Computed values

With r²SCAN ΔSCF on r²SCAN+rVV10 geometries, we obtain for a surface In atom (bonded to 5 O, and to O of the adsorbate; 1.3 Å below the adsorbate-free surface's top heavy atom; one of 2 alike) beside the adsorbed product of the step MoO2Cl2 → MoO2Cl* + Cl* on adsorbate-free In$_{2}$O$_{3}$(111) in the bixbyite structure (θ = 0.56 nm⁻²) (remark: its lab check passed, but had no case like this; its calibration, in a metal, may not carry over; the product may have lower forms) an In 3d5/2 core-electron binding energy (CEBE) from the adsorbate-free substrate's vacuum level on a scale anchored to one measured line of 449.44 eV.

With HSE06 ΔSCF on r²SCAN+rVV10 geometries, we obtain for an O atom (bonded to Ru; one of 2 alike) of intact adsorbed RuO4 on hydrogen-passivated Si(111) surface with one H per outermost Si atom (θ = 0.87 nm⁻²) (remark: its lab check passed, but had no case like this; at best metastable, as a reacted form is lower; a bond of the surface opens; less sure, as electrons probably drifted into a level that the hole pulls down) an O 1s core-electron binding energy (CEBE) from the adsorbate-free substrate's vacuum level on a scale anchored to one measured line of 535.01 eV.

Calculations on an isolated Ba⁰–Hg⁰ atom pair (lowest-energy electronic solution found, vs. two non-interacting atoms) with scalar-relativistic r²SCAN (remark: not checked against measurements) yield a pair potential V(r) at r = 0.9 Å of 582.5 eV, a pair potential V(r) at r = 1 Å of 367.3 eV, a pair potential V(r) at r = 1.1 Å of 234.7 eV, a pair potential V(r) at r = 1.2 Å of 152.8 eV, a pair potential V(r) at r = 1.3 Å of 101.3 eV and a pair potential V(r) at r = 1.4 Å of 68.26 eV.

Calculations on an O atom (neighbours Ga at 1.95 Å (which has 5 O), Ga at 1.99 Å (5 O), Ga at 2.01 Å (5 O), Ga at 2.08 Å (6 O)) in amorphous oxide with a metal composition of In:Ga:Zn = 1:4:1 (non-defective cell, melt-quench realization 2) with r²SCAN ΔSCF (remark: not checked against measurements; a learned potential made the glass) yield an O 1s BE shift vs. mean O BE of the defect-free film of 0.25 eV.

With optB88-vdW//r²SCAN+rVV10, we obtain for tricarbonyl(trimethylenemethane)ruthenium adsorbed on a full inhibitor layer of 3-hexyne (bound by hexyne + H* → C6H11*; 2.7 per nm²) on amorphous TiO$_{2}$ with 4.1 OH/nm² (surface cell area 1.46 nm²) (remark: not checked against measurements; one patch of a glass that a learned potential made) a molecular E$_{ads}$, negative for exothermic adsorption of -0.66 eV.

Calculations on an O atom (bonded to 1 In and 3 Ga at 1.92 to 2.51 Å) in amorphous InGaZnO4 of low density (4.75 g/cm³) (defect-free, quenched sample 1) with r²SCAN (remark: such values missed their lab check; a learned potential made the glass) yield a C_Q (e²qQ/h) of ¹⁷O of 3.50 MHz and a quadrupolar asymmetry parameter η$_{Q}$ of 0.44.

Calculations on Hf$_{3}$As$_{2}$ (No. 62) (relaxed using the r2SCAN functional, b the shortest axis and a the longest) with LAK + Boltzmann transport with a constant relaxation time (remark: the same calculation in r2SCAN missed its lab check on Hall coefficients for a constant mean free path) yield a normal Hall coefficient at 295 K (low field along a, negative for n-type conduction) of -8.54 ×10⁻¹⁰ m³/C, a low-field ordinary Hall constant at 295 K for a field applied along the b direction (positive if hole-like) of -31.7 ×10⁻¹⁰ m³/C, an initial slope dρ_H/dB of the ordinary Hall resistivity at 295 K for B ∥ c (negative if electron-like) of -0.460 ×10⁻¹⁰ m³/C and a direction-averaged initial slope dρ_H/dB of the ordinary Hall resistivity at 295 K (negative if electron-like) of -13.6 ×10⁻¹⁰ m³/C.

Calculations on a tetragonal BaTiO$_{3}$(001) thin film (space group P4mm) with chromium (001) top and bottom electrodes shorted together (17 cation planes thick, ending in BaO, bcc Cr strained to fit the film, abrupt single-domain model, polarity named as it started, planes counted from the interface that the polarization points away from) with r²SCAN+rVV10 (remark: not checked against measurements; the film lost most of its polarization as it relaxed) yield a local cation–anion polar displacement normal to the interface at cation plane 13 of -0.12 angstrom, a local cation–anion polar displacement normal to the interface at cation plane 14 of -0.18 angstrom, a local cation–anion polar displacement normal to the interface at cation plane 15 of -0.20 angstrom, a local cation–anion polar displacement normal to the interface at cation plane 16 of -0.25 angstrom and a local cation–anion polar displacement normal to the interface at cation plane 17 of -0.60 angstrom.

Calculations on wurtzite-type Al$_{0.75}$Sc$_{0.25}$N doped with zinc on 2.08% of the cation sites and oxygen on 2.08% of the anion sites (zero stress, single Al$_{35}$Sc$_{12}$ZnN$_{47}$O SQS, homogeneous polarization switching via the nonpolar h-BN-like phase) with r²SCAN+rVV10 yield a volume per cation site at the transition state of 21.43 Å^3, a lattice parameter ratio c/a of the transition-state structure of 1.293 and a computed E$_{g}$ (at the transition state) of 2.28 eV.

With transition-state theory on optB88-vdW//r²SCAN+rVV10, we obtain for the reaction SiH3(NiPr2) → SiH2(NiPr2)* + H* (SiH3(NiPr2) = (diisopropylamino)silane) at a full inhibitor layer of butanethiol (bound by BuSH → C4H9* + S* + ½ H2; 2.7 per nm²) on clean W(110) surface (1.48 nm² supercell, gas pressure 10 Pa) (remark: not checked against measurements; a higher saddle may lie on the way; the inhibitors move aside, over an unknown barrier; with estimated vibrations) a log10 of net reaction events per site per second at 150 °C, disregarding competing reactions of 4.3, a log10 of net reaction events per site per second at 250 °C, disregarding competing reactions of 4.3 and a log10 of net reaction events per site per second at 350 °C, disregarding competing reactions of 4.3.

With PBE0-D3(BJ)//ωB97X-D3(BJ), we obtain for the product complex of the gas-phase reaction Si(CH3)3(OCH3) + Si(OH)3(Si(OH)3) → Si(CH3)3(Si(OH)3) + Si(OH)3(OCH3) (singlet; second reactant: a molecular model of an oxygen vacancy, which is an Si-Si bond; surface modeled: silica) (remark: not checked against measurements) a ΔH(298 K) relative to separated reactants of -70.9 kJ mol⁻¹.

With GGA-PBEsol, we obtain for Lu$_{2}$Pd$_{2}$Pb (No. 127) (r²SCAN geometry) a ⟨v$_{F}$⟩ of 6.29 ×10⁵ m/s.

With transition-state theory on rev-vdW-DF2//r²SCAN+rVV10, we obtain for tetrakis(dimethylamido)hafnium adsorbed on a full inhibitor layer of 2,2,6,6-tetramethyl-3,5-heptanedione (enol) (bound by Hthd + OH* → C11H19O2* + H2O; 1.7 per nm²) on amorphous HfO2 with 6.7 OH per nm² (1.19 nm² cell, gas at 10 Pa) (remark: not checked against measurements; one patch of a glass that a learned potential made; with estimated vibrations) a log10 of the equilibrium fractional coverage by the intact molecule at 250 °C, ignoring reactions of -10.6.

Calculations on an isolated pair of neutral Cr and Co atoms (lowest electronic state found, spin-unrestricted) with scalar-relativistic r²SCAN yield a ⟨S²⟩ value at R = 0.5 Å of 0.76, a ⟨S²⟩ value at R = 0.6 Å of 3.75, a ⟨S²⟩ value at R = 0.7 Å of 3.77, a ⟨S²⟩ value at R = 0.8 Å of 3.77, a ⟨S²⟩ value at R = 0.9 Å of 3.79 and a ⟨S²⟩ value at R = 1 Å of 3.80.

Calculations on CH3N adsorbed on Mo(321) with r²SCAN+rVV10//rev-vdW-DF2 (remark: the same calculation in rev-vdW-DF2 missed its lab check) yield a ΔE$_{f}$ (vs. CH$_{4}$(g), NH$_{3}$(g), H$_{2}$(g)) of -0.51 eV.

With r²SCAN-D4//ωB97X-D3(BJ), we obtain for the NO⁻ + OH channel of dissociative attachment to HONO in the gas phase (parent molecule: nitrous acid) (remark: not checked against measurements) a thermodynamic energy threshold E$_{thr}$ at 0 K of 1.84 eV.

With HSE06 on r²SCAN geometries, we obtain for an O atom (bonded to 3 Ga; 2.86 Å from the defect) at an O vacancy holding one H (charge -1; as H on metal; the missing O was bonded to 3 Ga; nearest metals Ga at 1.4 Å, Ga at 1.6 Å, Ga at 2.2 Å, Ga at 3.4 Å and Zn at 3.4 Å) in amorphous Ga-Zn oxide (Ga:Zn = 2:1) (remark: such values missed their lab check; a learned potential made the glass; metals trap two of the electrons, and in HSE06 such forms are almost never as stable as charge +1) a C_Q (e²qQ/h) of ¹⁷O of 5.71 MHz.

Calculations on gaseous HfCl2Br⁺ (singlet, cation of: bromodichlorohafnium) with ωB97X-D3(BJ) yield a net Hirshfeld charge on the Hf atom of 1.03 e, a Hirshfeld atomic charge of each Cl of -0.03 e and a net Hirshfeld charge on the Br atom of 0.03 e.

With a collision-limit estimate on CCSD(T)//PBE0-D3(BJ), we obtain for the gas-phase reaction SiH3(GeH3) → SiH3 + GeH3 (remark: not checked against measurements) a common logarithm of an upper bound on the high-pressure-limit rate constant in s⁻¹ at 200 °C of -15.7, a common logarithm of an upper bound on the high-pressure-limit rate constant in s⁻¹ at 300 °C of -9.9 and a common logarithm of an upper bound on the high-pressure-limit rate constant in s⁻¹ at 400 °C of -5.8.

Calculations on the gas-phase reaction MoF6 + C6H5OH → Mo(OC6H5)F5 + HF (second reactant: a molecular model of a phenolic hydroxyl; surface modeled: an oxidised carbon mask, or a resist) with r²SCAN-D4//ωB97X-D3(BJ) (remark: not checked against measurements) yield an activation enthalpy at 298 K relative to the separated reactants on the singlet surface of 38.6 kJ mol⁻¹.

With optB88-vdW//rev-vdW-DF2, we obtain for an adlayer of chd on Ru/Si-terminated CsCl-type RuSi(110) (0.97 nm² cell, chd: 1,3-cyclohexadiene) (remark: not checked against measurements) an average binding energy per adsorbate at 1.0 per nm², with negative meaning bound of -1.41 eV, an average binding energy per adsorbate at 2.1 per nm², with negative meaning bound of -1.26 eV and an average binding energy per adsorbate at 3.1 per nm², with negative meaning bound of -0.84 eV.

With PBE0-D3(BJ)//ωB97X-D3(BJ), we obtain for gaseous hfac (name: the neutral radical of the hexafluoroacetylacetonato ligand) (remark: not checked against measurements) a vertical IP of 10.88 eV, an E(neutral) − E(anion) with both at the neutral equilibrium geometry of 3.68 eV and a vertical detachment energy (VDE) of the anion of 4.31 eV.

With rev-vdW-DF2, we obtain for the reaction SiF* → F* + Si* on Si-terminated C49-TiSi2(021) (axes a < c < b) (remark: the surface itself rearranges) a length of the breaking F-Si bond in the transition state of 2.17 angstrom, a magnitude of the imaginary frequency at the transition state in the rigid-slab approximation of 172 cm-1, a net Bader charge of the adsorbate at the transition state of -0.48 e and a ΔZPE‡ (forward) of -0.03 eV.

With r²SCAN+rVV10//rev-vdW-DF2, we obtain for Al(CH$_{3}$)$_{2}$F* → Al(CH$_{3}$)F* + CH$_{3}$* on Al-terminated RuAl(100) (remark: the same calculation in rev-vdW-DF2 missed its lab check; the saddle has no imaginary mode on a rigid slab) an activation energy from the adsorbed reactant of 0.84 eV and an apparent activation energy relative to the gas-phase reactant of -1.34 eV.

Calculations on the aqueous cleavage of the Sc-N bond of Sc(OH)2(H2O)-NHSc(OH)2(H2O) (a cluster model of ScN) by H3PO4 (3 further explicit waters, etchant at 1 mol/L, a path on which the metal first binds the new group) with ωB97M-V/C-PCM//B3LYP-D4 (remark: this method missed its lab check; rough, as its top isn't a saddle; the metal has fewer neighbors than in many solids, so may react far more easily than its film; the metal may hold too few waters; ωB97M-V's barriers on metals are below measured ones; forms with a further bridge, which can be much lower, were left out) yield an activation free energy at 25 °C (largest rise from the reactants or any earlier minimum) of 62.5 kJ mol⁻¹ and a log10 of the Eyring rate constant per bond (s⁻¹) at 25 °C and 1 M etchant of 1.8.

Calculations on rhombohedral-stacked bilayer BN (Ab Bc from bottom to top) (under -4% biaxial strain, stacking listed bottom to top, anions in uppercase) with HSE06 on r²SCAN+rVV10 geometries (remark: not checked against measurements; the conduction edge is a shallow state that may depend on the vacuum's width) yield a computed E$_{g}$ of 5.61 eV.

With scalar-relativistic MP2, we obtain for an isolated pair of neutral Sr and Nb atoms (lowest electronic state found, classical scattering by the repulsive part of the potential, by centre-of-mass energy) (remark: not checked against measurements; less sure, as one determinant describes the pair poorly) a momentum transfer cross-section σ$_{mt}$ at a collision energy of 100 eV of 4.90 Å², a momentum transfer cross-section σ$_{mt}$ at a collision energy of 300 eV of 3.10 Å², a momentum transfer cross-section σ$_{mt}$ at a collision energy of 1000 eV of 1.66 Å² and a momentum transfer cross-section σ$_{mt}$ at a collision energy of 3000 eV of 0.858 Å².

With scalar-relativistic MP2, we obtain for an isolated pair of neutral Na and Se atoms (lowest electronic state found, relative to the separate atoms) (remark: not checked against measurements) a pair potential V(r) at r = 0.5 Å of 763.5 eV, a pair potential V(r) at r = 0.6 Å of 448.5 eV, a pair potential V(r) at r = 0.7 Å of 264.6 eV, a pair potential V(r) at r = 0.8 Å of 156.5 eV, a pair potential V(r) at r = 0.9 Å of 95.28 eV and a pair potential V(r) at r = 1 Å of 60.24 eV.

With r²SCAN+rVV10//rev-vdW-DF2, we obtain for CH/NiAl(110) with mixed Al/Ni termination (remark: the same calculation in rev-vdW-DF2 missed its lab check) a formation energy with CH$_{4}$(g) and H$_{2}$(g) as reference states of 1.49 eV.

Calculations on a Y atom (bonded to 6 O at 2.17 to 2.40 Å; 5.4 Å into the amorphous Y2O3 from the interface) in a stack of a-Y$_{2}$O$_{3}$ on a-SiO$_{2}$ with HSE06 (remark: one small model of the interface) yield a ground-state Y partial charge from intrinsic atomic orbitals of 1.16 e.

With r²SCAN-D4//ωB97X-D3(BJ), we obtain for the gas-phase reaction e + HfCl(NH$_{2}$)$_{3}$ → Hf(NH$_{2}$)$_{3}$ + Cl⁺ + 2e (remark: not checked against measurements) a thermodynamic energy threshold E$_{thr}$ at 0 K of 18.50 eV.

With r²SCAN+rVV10, we obtain for the AbC/AcB structure of antiparallel (AP) bilayer HfS$_{2}$ (under +4% biaxial strain, stacking listed bottom to top, anions in uppercase) (remark: not checked against measurements) an E$_{VBM}$ − E$_{vac}$ (top-side vacuum, k at 0.29 of Γ→K) of -6.807 eV, a layer-resolved VBM weight (layer 1, numbered bottom to top) of 49 %, a layer-resolved VBM weight (layer 2, numbered bottom to top) of 51 %, an E$_{C}$(M) − E$_{vac}$,top of -4.959 eV, a layer-resolved CBM weight (layer 1, numbered bottom to top) of 55 % and a layer-resolved CBM weight (layer 2, numbered bottom to top) of 45 %.